Simulation summary

Task: estimate the r²SCAN result for the (1 1 0) facet of Cs2KRhF6 in Fm-3m (12.7 Å slab).
Answer: electron affinity (EA) 2.54 eV

Q: What does MACE-MPA-0 (machine-learned potential) give for MgPt4Pd4 in I4/mmm?
A: The atomic volume is 15.5 A^3/atom.

Q: What does HSE06 give for Sc-site Ti (TiSc) in ScAg2CoF7 in Imma (1 out of 4) (remark: not the ground state; doubtful)?
A: The computed largest spacing between adjacent energy levels near the Fermi level is 1.696 eV and the computed HOMO-LUMO energy gap ΔE_HL is 1.696 eV.

Q: What does PET-OMAD-S+D3(BJ) (machine-learned potential) give for Ti4Ru6Bi2SbAs in Cm?
A: The Voigt–Reuss–Hill shear modulus is 80.30 GPa, the E_Hill is 210.7 GPa, the highest Gamma-point phonon wavenumber of the calculated cell is 297.9 cm⁻¹, the ΔH_mix relative to Ti2Ru3BiSb (R3m) and Ti2Ru3BiAs (R3m) is 3.967 meV atom⁻¹, the ν_H is 0.312 and the v_L (polycrystal) is 5.309 km s⁻¹.

Task: estimate the LAK result for O-site S (SO) (site 2 of 3) in Pb3Hf2SnO9 in P3m1 (1 out of 18) (remark: doubtful: it includes the strain energy of another functional's geometry).
Answer: substitutional energy 3.45 eV

Q: What does GGA-PBEsol give for Ag-site In (InAg) in Ru2NiAg in Cmmm (1 out of 9)?
A: The density of states within about 0.4 eV of the Fermi energy is 1.425 states/eV per atom.

Q: What does HSE06 give for Zr3Ti2Zn in P4/mmm?
A: The computed energy band gap is 0.00 eV.

Q: What does rMS-RPBEl give for the (0 0 1) facet of BaPtAl2 in Cmcm (11.0 Å slab) (remark: doubtful: it includes the strain energy of another functional's geometry)?
A: The specific surface energy is 0.92 J/m^2.